With GFN1-xTB (tight binding), we obtain for Al5InP4As2 (space group Cm) a bulk modulus K of 66 GPa.
Calculations on FeCoNi (space group P3m1, trigonal) with PET-OMat-S (machine-learned potential) yield a V/N of 11.1 Å³ per atom.
Calculations on Cd substituting for Mg in CaMg4Y (space group F-43m) (1 in 16) with optB88-vdW (remark: doubtful: it includes the strain energy of another functional's geometry) yield an energy of substitution of -0.58 eV.
Calculations on AuCu2Sn (space group Cmcm, orthorhombic) with PET-OMAD-S (machine-learned potential) yield a minimum optical phonon frequency ω_min at the Γ point (imaginary modes negative) of 55.79 cm⁻¹.
Calculations on Co4HfZrSi4 (space group P4/mmm, tetragonal) with PET-OMat-S (machine-learned potential) yield a C44 of 103.8 GPa.
Calculations on the neutral Vac_Ti defect (site 2 of 2) in ZrTi3Si8 (space group Amm2, orthorhombic) (36-atom supercell, referenced to the pure elements) with r2SCAN+SOC (remark: doubtful: it includes the strain energy of another functional's geometry) yield a formation energy E_f of 2.93 eV.
Calculations on a (11-20) slab of PbGe (space group R-3m, rhombohedral) (t_film = 6.9 Å) with DFT (LDA) yield a mean NN distance of 2.737 Å, a geometric slab thickness excluding atomic radii of 5.210 Å and a smallest interatomic separation of 2.449 Å.
Calculations on Ta5NbC6 (space group C2/m) with PET-OMAD-S (machine-learned potential) yield a bulk modulus K of 302 GPa.